Computed values

| compound | space group | case | theory | remark | mean transverse strain [%] |
|---|---|---|---|---|---|
| rhombohedral Y6WO12 | R-3 | +2% uniaxial strain along [0001] | hybrid DFT (HSE06) | - | -0.517 |
| trigonal LaAu2CdGa2 | P-3m1 | +3% uniaxial strain along [0001] | DFT (r2SCAN) | - | -0.713 |
| tetragonal Ni3Pt4Cu | P4/mmm | +3% uniaxial strain along [001] | DFT-PBEsol | - | -1.006 |
| tetradymite-type Bi2Te2Se | R-3m | +1.5% uniaxial strain along [1-100] | HSE06+D3 | - | -0.541 |
| In3GaSb4 | I-42m | +2% uniaxial strain along [110] | DFT (r2SCAN) | - | -0.496 |
| tetragonal NpRh2Ge2 | I4/mmm | +4.5% uniaxial strain along [001] | DFT-PBEsol | - | -1.227 |
| wurtzite magnesium selenide | - | -0.75% uniaxial strain along [1-100] | DFT-PBEsol | - | 0.277 |
| trigonal Hf3B2N | P-3m1 | -2.4% uniaxial strain along [0001] | DFT (r2SCAN) | - | 0.628 |
| AlB2-type hafnium diboride | P6/mmm | +1% uniaxial strain along [0001] | DFT (r2SCAN) | - | -0.168 |
| trigonal ordered GaTe0.5S0.5 | P-3m1 | -0.8% uniaxial strain along [1-100] | HSE06+D3 | - | 0.321 |
| Zn5In2S8 | I-4m2 | +0.8% uniaxial strain along [110] | hybrid DFT (HSE06) | - | -0.270 |
| hexagonal ordered Mg0.5Zn0.5Se | P-6m2 | +3% uniaxial strain along [0001] | DFT-PBEsol | - | -0.628 |
| trigonal ordered Ta0.5Nb0.5WCo4 | P3m1 | -4.5% uniaxial strain along [1-100] | DFT (r2SCAN) | - | 1.427 |
| tetragonal EuAgTeF | P4/nmm | +3% uniaxial strain along [110] | DFT-PBEsol | - | -1.095 |
| MoSi2-type Ti2Pd | - | +0.5% uniaxial strain along [001] | DFT (r2SCAN) | - | -0.192 |
| PtSSe | P3m1 | +1% uniaxial strain along [11-20] | r2SCAN+D3(BJ) | - | -0.512 |
| tetragonal Na4UO5 | I4/m | +0.75% uniaxial strain along [001] | DFT (r2SCAN) | - | -0.287 |
| hexagonal PtAu5 | P-62m | -3% uniaxial strain along [1-100] | DFT (r2SCAN) | - | 1.137 |
| RbMgCuTe2 | I-4m2 | +1% uniaxial strain along [110] | hybrid DFT (HSE06) | - | -0.324 |
| trigonal Ru4IrCo | P3m1 | -0.8% uniaxial strain along [11-20] | DFT-PBEsol | - | 0.193 |
| rhombohedral YSc2In2N5 | R3m | +0.75% uniaxial strain along [0001] | DFT (r2SCAN) | - | -0.145 |
| hexagonal Mn2Fe9Co | P-6m2 | -3% uniaxial strain along [0001] | DFT-PBEsol | doubtful | 0.699 |
| TiPtSe2Te2 | P3m1 | -1.5% uniaxial strain along [1-100] | r2SCAN+D3(BJ) | - | 0.648 |
| rhombohedral Ag8In3Sn | R3m | +3% uniaxial strain along [0001] | DFT (r2SCAN) | - | -0.847 |